crystal & space group & case & theory & E_surf [J/m²] \\
\hline
BeZnO2 & I-42d & (1 1 0) face, thickness t = 9.1 Å & PET-OMAD-S (machine-learned potential) & 1.25 \\